{"compound": "zirconium monosilicide", "space_group": "I4₁/amd", "system": "(114) facet", "method": "r²SCAN", "work function Φ [eV]": 3.7}
{"compound": "Pd₃Pb₃Bi₄", "space_group": "Cmcm", "system": "(061) facet", "method": "r²SCAN", "work function Φ [eV]": 4.0}
{"compound": "CaCuAl", "space_group": "Imma", "system": "(101) facet", "method": "r²SCAN", "work function Φ [eV]": 2.4}
{"compound": "Mg₂Cu₃Ge", "space_group": "P6₃/mmc", "system": "(112̄2) facet", "method": "r²SCAN", "work function Φ [eV]": 4.2}
{"compound": "SrPd2Sn", "space_group": "P63/mmc", "system": "(0001) surface", "method": "r²SCAN", "work function Φ [eV]": 1.8}
{"compound": "Cu2InGaPb4", "space_group": "Ima2", "system": "(100) surface", "method": "r²SCAN", "work function Φ [eV]": 3.9}
{"compound": "V₃Ag", "space_group": "P4/nmm", "system": "(001) facet", "method": "r²SCAN", "work function Φ [eV]": 3.9}
{"compound": "LiCu₃", "space_group": "I4/mmm", "system": "(100) facet", "method": "r²SCAN", "work function Φ [eV]": 3.8}
{"compound": "VFePt₂", "space_group": "P4/mmm", "system": "(103) facet", "method": "r²SCAN", "work function Φ [eV]": 4.7}
{"compound": "PtCu₂Ag₅", "space_group": "P4/mmm", "system": "(113) facet", "method": "r²SCAN", "work function Φ [eV]": 4.5}
{"compound": "Y2Au", "space_group": "Pnma", "system": "(112) surface", "method": "r²SCAN", "work function Φ [eV]": 3.4}
{"compound": "CsIr₂B₂", "space_group": "Fddd", "system": "(111) facet", "method": "r²SCAN+rVV10", "work function Φ [eV]": 2.3}
{"compound": "Zr₂TaSi", "space_group": "P4₂/n", "system": "(001) facet", "method": "r²SCAN", "work function Φ [eV]": 3.8}
{"compound": "ZrGa₃", "space_group": "I4/mmm", "system": "(114) facet", "method": "r²SCAN", "work function Φ [eV]": 4.2}
{"compound": "BiPtO", "space_group": "P4/nmm", "system": "(101) facet", "method": "r²SCAN+rVV10", "work function Φ [eV]": 4.5}
{"compound": "Ti₈P₉", "space_group": "C2/m", "system": "(133̄) facet", "method": "r²SCAN", "work function Φ [eV]": 4.3}
{"compound": "Pt₃AuSi", "space_group": "P4/nmm", "system": "(001) facet", "method": "r²SCAN", "work function Φ [eV]": 5.0}
{"compound": "NiV₃O₆", "space_group": "R3̄", "system": "(011̄8) facet", "method": "r²SCAN", "work function Φ [eV]": 4.6}
{"compound": "Cu₄S₃", "space_group": "P2₁2₁2", "system": "(001) facet", "method": "r²SCAN", "work function Φ [eV]": 5.6}
{"compound": "BiIn₃Te₄", "space_group": "I4/mmm", "system": "(105) facet", "method": "r²SCAN+rVV10", "work function Φ [eV]": 4.3}
{"compound": "HfFeCo₂", "space_group": "P4/mmm", "system": "(111) facet", "method": "r²SCAN", "work function Φ [eV]": 3.7}
{"compound": "Cu₅Au₄Si", "space_group": "Cmmm", "system": "(100) facet", "method": "r²SCAN", "work function Φ [eV]": 4.8}
{"compound": "Al₃C", "space_group": "R3̄m", "system": "(101̄7) facet", "method": "r²SCAN", "work function Φ [eV]": 3.9}
{"compound": "Fe₃NiAl₄", "space_group": "P4/mmm", "system": "(101) facet", "method": "r²SCAN", "work function Φ [eV]": 4.3}